DFT results

pyrochlore Y$_{2}$Pt$_{2}$O$_{7}$ by DFT-r2SCAN => density 8.55 g cm⁻³, formation energy with respect to competing phases -120 meV/atom, atomization energy per atom 5.84 eV atom⁻¹
N2 Tl1 Zr3 (P6$_{3}$/mmc, No. 194) by r²SCAN+rVV10 => density 8.98 g cm⁻³, atomization energy per atom 6.41 eV atom⁻¹, total DOS at the Fermi energy 0.484 per eV per atom
I6 Pb1 Th1 (Amm2, No. 38) by r²SCAN+rVV10 => density 6.49 g cm⁻³, formation energy with respect to competing phases 27 meV/atom, atomization energy per atom 3.39 eV atom⁻¹
3R-copper(I) aluminate by DFT-r2SCAN => density 5.14 g cm⁻³, formation energy with respect to competing phases -29 meV/atom, atomization energy per atom 5.58 eV atom⁻¹; vs expt.: density = 5.104 g/cm³ (rhombohedral, X-ray)
HfGeS (P4/nmm) by r²SCAN+rVV10 => density 9.11 g cm⁻³, formation energy with respect to competing phases -63 meV/atom, atomization energy per atom 5.84 eV atom⁻¹, total DOS at the Fermi energy 0.13 per eV per atom; vs expt.: density = 9.09 g/cm³ (tetragonal, X-ray density)
Ir3Ge7 (Im-3m) by DFT-r2SCAN => density 10.93 g cm⁻³, formation energy with respect to competing phases 10 meV/atom, atomization energy per atom 5.08 eV atom⁻¹, total DOS at the Fermi energy 0.07 per eV per atom
Cl6 Er1 Lu1 (C2/c, No. 15) by r²SCAN+rVV10 => density 3.95 g cm⁻³, formation energy with respect to competing phases 7 meV/atom
Ni1 O4 Pd1 (P2$_{1}$/c, No. 14) by r²SCAN+rVV10 => density 6.76 g cm⁻³, formation energy with respect to competing phases 56 meV/atom, atomization energy per atom 4.13 eV atom⁻¹